Simulation summary

[HSE06] rhombohedral FeCuSb in R3m, #160, (11-20) surface plane, t_film = 8.1 Å (remark: doubtful: it includes the strain energy of another functional's geometry): E_surf = 0.87 J/m²
[vdW-DF3-opt1] delta-phase Zr3Y4O12, (10-11) surface plane, t_film = 9.6 Å (remark: doubtful: it includes the strain energy of another functional's geometry): E_surf = 1.56 J/m²
[PBEsol] tetragonal AgNi2Zr2 in P4/mbm, #127, (100) surface plane, t_film = 10.5 Å: E_surf = 2.10 J/m²
[r2SCAN] tetragonal Al3TiN4 in I4/mmm, #139, (100) surface plane, t_film = 6.2 Å: E_surf = 1.52 J/m²
[r2SCAN] hexagonal Sn3NiRh2La3 in P-62m, #189, (10-10) surface plane, t_film = 6.5 Å: E_surf = 1.10 J/m²
[PET-OMat-S (machine-learned potential)] monoclinic In3AsS3 in Cm, #8, (010) surface plane, t_film = 8.1 Å: E_surf = 0.30 J/m²
[HSE06] hexagonal Au2PdLa3Mg3 in P-62m, #189, (10-10) surface plane, t_film = 20.1 Å (remark: doubtful: it includes the strain energy of another functional's geometry): E_surf = 1.04 J/m²
[WC] orthorhombic IrPTe in Pmn21, #31, (010) surface plane, t_film = 9.8 Å (remark: doubtful: it includes the strain energy of another functional's geometry): E_surf = 1.46 J/m²
[HSE06] monoclinic Al3Ga2Zn2 in C2/m, #12, (100) surface plane, t_film = 11.4 Å (remark: doubtful: it includes the strain energy of another functional's geometry): E_surf = 0.79 J/m²
[PBEsol] La4Zn3Ga in R-3m, (11-20) surface, 5.2 Å film: E_surf = 0.94 J/m²
[r2SCAN+D3(BJ)-ATM] CsPdO6I in P312, (11-20) surface, 10.3 Å film: E_surf = 1.13 J/m²
[LDA] BaYb2NiO5 in Immm, (100) surface, 5.5 Å film (remark: doubtful: it includes the strain energy of another functional's geometry): E_surf = 1.60 J/m²